## Nb6AlSnC2 (Fm-3m)
SOGGA results
E_f: -0.24 eV atom⁻¹

## tetragonal intermetallic NbZn2Co (No. 123)
SevenNet-0 (machine-learned potential) results
E_f: -0.05 eV atom⁻¹